Simulation summary

We ran r2SCAN on interstitial Na (Na_i) in cubic lanthanum sesquioxide and found that its Bader charge of the Na atom (defect charge +1) is 0.83 e.